Calculated properties

DFT-r2SCAN run on diffusion of the Co vacancy along the coincidence interface of B20 CoSi(001) with bcc Ta(110), 6:15 surface unit cells, twist angle 1°, in-plane strain in Ta of 2.7% and -3.2% (remark: this method missed its lab check; an idealized interface; the host has moments that may be an artifact; not relaxed in its magnetic state; the interface was relaxed in a higher electronic state) finished: migration energy barrier in the [100] direction = 3.00 eV, migration energy barrier in the [010] direction = 3.00 eV
DFT-HSE06 run on CuAu-I ordered In0.5Ga0.5As, diffusion of interstitial Hf, an ordered alloy, path: the lowest for long-range travel within one plane, charge +2 (remark: not checked against measurements) finished: migration energy ΔE_m = 1.17 eV
DFT-r2SCAN run on hexagonal La2O3, vacancy-assisted diffusion of substitutional In on La sites, path: the lowest for long-range travel within one plane, charge -3 (remark: not checked against measurements) finished: migration energy ΔE_m = 1.48 eV
DFT-PBEsol run on W_ad on bcc-W(310), surface reconstruction not considered (remark: the same calculation in r2SCAN missed its lab check) finished: activation energy for migration along [001] = 2.10 eV, total diffusion barrier along [001] (formation energy plus migration barrier) = 2.43 eV, migration barrier across [001] = 2.91 eV, total diffusion barrier perpendicular to [001] (formation energy plus migration barrier) = 3.23 eV
DFT-r2SCAN run on diffusion of the N self-interstitial along the (11-22) twin boundary in WC-type TaN (remark: not checked against measurements) finished: migration energy barrier in the [1-100] direction = 1.81 eV, migration energy barrier in the [11-2-3] direction = 0.38 eV, lowest-direction migration energy relative to bulk = -2.32 eV, migration barrier in the easiest direction minus the bulk's, plus the segregation energy = -7.61 eV
RPBE run on orthorhombic Cu-Al compound Cu3Al [Pmmn], copper–aluminum divacancy, in the setting with a < b (remark: the same calculation in r2SCAN missed its lab check on diffusion in compounds; its lowest form is 2 × Cu vacancy plus Cu on Al's site; a lower path may exist) finished: migration energy along a = 0.81 eV, activation energy for diffusion along a (formation + migration), stoichiometric crystal at 300 °C = 2.84 eV, migration energy along a, referenced to the lowest-energy metastable state on the migration path = 0.70 eV, transition-state energy for migration along the a axis, referenced to the unreconstructed defect = 0.72 eV, E_m along b = 0.82 eV, b-axis diffusion activation energy, E_f + E_m, stoichiometric crystal at 300 °C = 2.85 eV
DFT-PBEsol run on Au adatom on Al-terminated fluorite AuAl2(111), most stable bulk-truncated termination (remark: the same calculation in r2SCAN missed its lab check on pure metals' adatoms; this ideal face wouldn't be stable in equilibrium) finished: migration activation energy = 1.00 eV, diffusion activation energy Q = E_f + E_m, stoichiometric crystal at 300 °C = 1.29 eV
DFT-r2SCAN run on diffusion of the Si self-interstitial along the Σ9 (221)[1-10] symmetric tilt grain boundary in fluorite CoSi2 (remark: not checked against measurements) finished: migration energy barrier in the [1-10] direction = 0.73 eV
DFT-r2SCAN run on the Al adatom on Al/Ru-terminated Os2Al3-type Ru2Al3(110), ideal cut (remark: this method missed its lab check on pure metals' adatoms; a lower path may exist; this ideal face wouldn't be stable in equilibrium; uses lower magnetic states in which it wasn't relaxed) finished: migration barrier across [-110] = 2.49 eV
RPBE on r²SCAN geometries run on trigonal Ta2C (tantalum carbide) [P-3m1], Ru diffusion by exchange with a vacancy, substituting for Ta, as a complex with a vacant Ta site (remark: not checked against measurements; a structure wasn't relaxed in its final electronic state; activation energies built on it missed their lab check) finished: migration barrier within the (001) plane = 2.84 eV, upper-bound activation energy for migration in three dimensions = 3.42 eV, E_saddle,max (solute hops) − E_min (solute–vacancy pair) = 2.84 eV
DFT-PBEsol run on sinoite (Si2N2O), diffusion of interstitial Ti, path: the lowest for long-range travel along one line, charge +2 (remark: not checked against measurements) finished: migration energy ΔE_m = 0.92 eV
DFT-r2SCAN run on V_Si on Si-terminated C49-HfSi2(021), surface reconstruction not considered (remark: this method missed its lab check on pure metals' adatoms; another, rearranged cut of this plane is lower; this ideal face wouldn't be stable in equilibrium) finished: activation energy for migration along [100] = 1.02 eV, diffusion activation energy Q = E_f + E_m along [100], stoichiometric crystal at 300 °C = 1.56 eV, ΔE_mig (∥ [100], relative to lowest metastable state on path) = 0.76 eV, migration barrier across [100] = 1.77 eV, activation energy for diffusion perpendicular to [100] (formation + migration), stoichiometric crystal at 300 °C = 2.31 eV
RPBE run on MnP-type NiSi [Pnma], vacancy-assisted diffusion of substitutional B on Si sites, path: the lowest for long-range travel along one line (remark: not checked against measurements) finished: migration energy ΔE_m = 0.77 eV
DFT-PBEsol run on InP (indium phosphide), vacancy-assisted diffusion of substitutional B on In sites, path: the lowest for long-range travel, charge -3 finished: migration energy ΔE_m = 2.78 eV
DFT-HSE06 run on diffusion of the O vacancy along the (01-12) twin boundary in corundum Al2O3, charge 0 (remark: not checked against measurements; not relaxed in its magnetic state; a lower path may exist) finished: migration energy barrier in the [2-1-10] direction = 3.85 eV, lowest-direction migration energy relative to bulk = -0.90 eV, migration barrier in the easiest direction minus the bulk's, plus the segregation energy = -1.04 eV
DFT-r2SCAN run on Au, diffusion of interstitial F, path: the lowest for long-range travel finished: migration energy ΔE_m = 0.37 eV
HSE06 on r²SCAN geometries run on orthorhombic Mo2C (molybdenum carbide) [Pbcn], Ru diffusion by exchange with a vacancy, substituting for Mo, with an Mo vacancy partner, cell setting a < c < b (remark: not checked against measurements; a lower path may be missing; a hybrid on so coarse a k-mesh is unreliable in a metal; activation energies built on it missed their lab check) finished: diffusion barrier along [001] = 2.73 eV, E_saddle,max (solute hops) − E_min (solute–vacancy pair) = 2.73 eV
RPBE+D4 run on diffusion of the Sc vacancy in bulk Al3Sc (remark: the same calculation in r2SCAN missed its lab check) finished: activation barrier for migration = 3.58 eV
optB86b-vdW on r²SCAN geometries run on TiSi2 [Fddd], Ga migration by the interstitial mechanism, axes a < b < c (remark: not checked against measurements) finished: diffusion barrier along [100] = 0.46 eV, 3D migration barrier = 0.54 eV, dissolution energy of Ga at the rate-limiting saddle point (reference: bulk gallium) = 3.18 eV, ΔE (true interstitial − most stable form, on a host atom's site) = 0.20 eV, diffusion barrier between interstitial sites, excluding paths that rest on a host atom's site = 0.33 eV
RPBE on r²SCAN geometries run on tetragonal Ti2N (titanium nitride) [P4_2/mnm], Sn diffusion by exchange with a vacancy, substituting for Ti, as a complex with a vacant Ti site (remark: not checked against measurements; activation energies built on it missed their lab check) finished: diffusion barrier along [001] = 2.44 eV, upper-bound activation energy for migration in three dimensions = 2.86 eV, E_saddle,max (solute hops) − E_min (solute–vacancy pair) = 2.40 eV
PBEsol on r²SCAN geometries run on trigonal Ta2N (tantalum nitride) [P-31m], diffusion of interstitial Li (remark: not checked against measurements) finished: migration barrier within the (001) plane = 1.60 eV, 3D migration barrier = 1.81 eV, dissolution energy of Li at the rate-limiting saddle point (reference: bulk lithium) = 5.68 eV
RPBE run on single Si vacancy at the mixed Lu/Si-terminated LuSi(001) surface (CrB type), surface reconstruction not considered (remark: the same calculation in r2SCAN missed its lab check on pure metals' adatoms; this ideal face wouldn't be stable in equilibrium) finished: activation energy for migration along [100] = 1.17 eV, diffusion activation energy Q = E_f + E_m along [100], stoichiometric crystal at 300 °C = 2.09 eV, migration barrier across [100] = 2.03 eV, activation energy for diffusion perpendicular to [100] (formation + migration), stoichiometric crystal at 300 °C = 2.95 eV
RPBE run on Zr2Si [I4/mcm], interstitial Si (remark: the same calculation in r2SCAN missed its lab check on diffusion in compounds) finished: c-axis migration barrier = 0.40 eV, defect formation energy plus migration barrier along the c axis, stoichiometric crystal at 300 °C = 4.13 eV
DFT-HSE06 run on beta-Si3N4, diffusion of interstitial Mn, path: the lowest for long-range travel along one line, charge 0 (remark: not checked against measurements) finished: migration energy ΔE_m = 0.35 eV, activation volume for migration (positive when the barrier increases with pressure) = 1.0 Å³